Calculated properties

Q: What does r²SCAN give for MnPt (112) (P4/mmm, tetragonal)?
A: The surface energy is 2.07 J/m2.

Task: estimate the r²SCAN result for K2In7 (P-3m1, trigonal).
Answer: formation energy -0.20 eV/atom

Task: estimate the r²SCAN result for Fe2CoAl (010) (Immm, orthorhombic).
Answer: work function 4.90 eV

Q: What does HSE give for Li2BaSiTe4 (I-42m, tetragonal)?
A: The calculated least direct gap is 1.36 eV and the calculated band gap with spin-orbit coupling is 1.33 eV.

Task: estimate the HSE result for Ba2ZnF6 (I4/mmm, tetragonal).
Answer: calculated band gap 7.34 eV

Q: What does r²SCAN give for MgZr4Co2In4 (P2/m, monoclinic) (without spin polarization)?
A: The volume is 20.2 Å³/atom.

Task: estimate the r²SCAN result for Mg2CoCr3S8 (02-21) (R-3m, rhombohedral).
Answer: ionization energy 5.68 eV

Task: estimate the a photovoltaic cell's simulation (drift-diffusion from r2SCAN+rVV10 and HSE06, with an input set by hand) result for Rb2GeS3 (C2/m, monoclinic) (light: sun, lifetime: 1, gap: HSE06, bands: semilocal, electron mobility: 11, hole mobility: 7.3, shift: -0.09) (remark: with an input set by hand).
Answer: cell efficiency in sunlight 0.428 %, open-circuit voltage in sunlight 2.29 V, short-circuit current per watt in sunlight 2 mA/W and fill factor in sunlight 76 %

Task: estimate the spin-polarised G₀W₀@HSE06 result for Ca2VO3 (C2/m, monoclinic) (start: HSE06).
Answer: margin from the conduction edge up to the lowest empty d level by G0W0 from HSE06 0.15 eV

Task: estimate the HSE result for CoAl2F9 (P-3m1, trigonal).
Answer: net magnetic moment 0.00 μB/atom

Task: estimate the r2SCAN+rVV10 result for 2H-WTe2 (0001).
Answer: ionization energy 4.84 eV

Q: What does HSE give for Na2MnSnS4 (I-4, tetragonal)?
A: The calculated band gap is 3.09 eV.
Experimentally, NaSn0.5Mn0.5S2 (alloy, trigonal, R-3m) has a band gap of 0.7 eV.

Task: estimate the r²SCAN result for MgMo3S4 (P1, triclinic).
Answer: density 5.06 g/cm³, energy above competing phases -16 meV/atom and cohesive energy 4.79 eV/atom

Task: estimate the r2SCAN+U+rVV10 result for Cs3CoCl5 (Pnma, orthorhombic).
Answer: formation energy -1.92 eV/atom

Q: What does r2SCAN+rVV10 give for CuScS2 (10-12) (P3m1, trigonal)?
A: The surface energy is 0.72 J/m2.

Task: estimate the AMSET (on r2SCAN's bands) result for Cs3NbCl8 (P63mc, hexagonal).
Answer: mobility of electrons in the cell 0.1 cm²/(V s) and mobility of holes in the cell 0.3 cm²/(V s)